DFT results

r²SCAN gives Si<sub>3</sub>GeO<sub>8</sub> in P1, #1 a mean separation ⟨d⟩ between silicon and its 4 closest neighbors of 1.614 Å.